Computed values

Task: estimate the AM05 result for Hf<sub>2</sub>ZrS<sub>6</sub> (Cm) (under uniaxial strain of +2% in the [100] direction, other dimensions fixed).
Answer: calculated energy gap 0.97 eV

Q: What does OFR2 give for Nb<sub>6</sub>C<sub>3</sub>N (R3)?
A: The electronic DOS in a window of about ±0.2 eV centered on the Fermi energy is 0.535 states/eV per atom.

Task: estimate the r²SCAN result for Cu2 Hg1 Se2 Sn1 Te2 (Fmm2).
Answer: electronic DOS in a window of about ±0.4 eV centered on the Fermi energy 0.157 states/eV per atom, highest zone-center phonon frequency of the computed cell 207.9 1/cm and mixing enthalpy with respect to I-42m Cu<sub>2</sub>HgSnTe<sub>4</sub> and I-42m Cu<sub>2</sub>HgSnSe<sub>4</sub> 16.69 meV atom⁻¹

Task: estimate the GGA-PBEsol result for SrMgCdH<sub>6</sub> (P312).
Answer: transverse wave speed c<sub>T</sub> in a polycrystalline solid 2.293 km s⁻¹ and elastic Debye temperature θ<sub>D</sub> 322.8 K

Task: estimate the r²SCAN result for TaCuNi (P6<sub>3</sub>/mmc).
Answer: calculated energy gap 0.00 eV

Q: What does GGA-PBEsol give for Ga<sub>4</sub>P<sub>3</sub>Bi (P-43m) (remark: without LO-TO splitting)?
A: The maximum zone-center phonon frequency (no LO-TO splitting) is 324 1/cm.

Q: What does PET-OMat-S (machine-learned potential) give for IrRh<sub>7</sub> (Fm-3m)?
A: The polycrystalline P-wave velocity is 5.825 km s⁻¹, the transverse wave speed c<sub>T</sub> in a polycrystalline solid is 3.349 km s⁻¹ and the elastic Debye temperature θ<sub>D</sub> is 458.4 K.

Task: estimate the rVV10 result for Pd<sub>2</sub>SiGeS<sub>6</sub> (Cm).
Answer: electron effective mass m* 0.45 m_0

Task: estimate the r2SCAN+D4+SOC result for Cu<sub>2</sub>AlGaCl<sub>8</sub> (C2) (remark: doubtful: it relaxed to a cell whose proportions differ from the given one's by over 8%).
Answer: electron effective mass m* 0.57 m_0

Q: What does r2SCAN+SOC give for La<sub>2</sub>Zn<sub>2</sub>Al<sub>4</sub>SiGe (Amm2)?
A: The electronic DOS in a window of about ±0.4 eV centered on the Fermi energy is 0.430 states/eV per atom.

Q: What does MEAM (force field) give for B2 NiMn (Pm-3m) (uniaxially strained by +4.5% along [111]) (remark: without LO-TO splitting)?
A: The maximum zone-center phonon frequency (no LO-TO splitting) is 318 1/cm.

Task: estimate the r²SCAN result for Ga<sub>5</sub>N<sub>3</sub>As<sub>2</sub> (R3m) (lattice parameters set to Ga<sub>5</sub>N<sub>3</sub>P<sub>2</sub> values).
Answer: electronic DOS in a window of about ±0.2 eV centered on the Fermi energy 0.047 states/eV per atom